At the r²SCAN on HSE06 geometries level, interstitial Ta in 4H-silicon carbide (4H polytype, charge 0, spin 1/2, about C3v symmetry, nucleus: C with 4 Si at 1.87 to 1.89 Å, 5.03 Å from the atom with the most spin, mean of 3 alike) (remark: in a test radical the isotropic part was over 25% off the all-electron value) shows a carbon-13 contact hyperfine coupling of 12.4 MHz and an anisotropic ¹³C HFC A_aniso (A∥ = A_iso + 2A_aniso) of 0.58 MHz.

According to ωB97X-D3(BJ), gaseous AlMe2(OEt)⁻ (doublet, anion of: ethoxodimethylaluminium) (remark: the ion is at best metastable) has a net atomic charge of aluminum in the Hirshfeld scheme of 0.11 e, a Hirshfeld charge q(CH3) of each methyl ligand of -0.35 e, a stockholder (Hirshfeld) charge on the EtO ligand of -0.42 e, an unpaired spin population on aluminum from Hirshfeld analysis of 0.74, a Hirshfeld spin population on each methyl ligand of 0.09 and a Hirshfeld spin population on the ethoxy ligand of 0.07.